First-principles data

Within DFT-r2SCAN, PtRh3Cu2Al6 (I4mm) (remark: doubtful: the cell and its end members may not have kept one structure) is found to have an E_mix (ref. Rh2CuAl3 and Pt2CuAl3, both P4/mmm) of 4.278 meV atom⁻¹.